Computed values

When HfZrSnS6 [No. 156] (+0.75% biaxial strain in the (0001) plane) is calculated with PET-OMat-S+D3(BJ) (machine-learned potential), the energy relative to the unstrained structure is 1.294 meV/atom and the average in-plane stress (σxx + σyy)/2 (tensile > 0) is 1.235 GPa.
When Zn2AsBr [No. 3] (-0.8% biaxial strain in the (001) plane) is calculated with PET-MAD-S 1.6+D3(BJ) (machine-learned potential), the energy relative to the unstrained structure is 0.669 meV/atom and the average in-plane stress (σxx + σyy)/2 (tensile > 0) is -0.609 GPa.
We ran PET-MAD-S 1.6 (machine-learned potential) on Hf2Zr2Si3Ge [No. 6] (+2.4% biaxial strain in the (001) plane, other dimensions held) and found that its energy relative to the unstrained structure is 19.09 meV/atom and its average in-plane stress (σxx + σyy)/2 (tensile > 0) is 6.856 GPa.
We ran DFT (LDA) on Cu2PbO2 [C2/c] (+2.25% shear strain between [100] and [010]) and found that its energy relative to the unstrained structure is 0.341 meV/atom and its shear stress component is 0.352 GPa.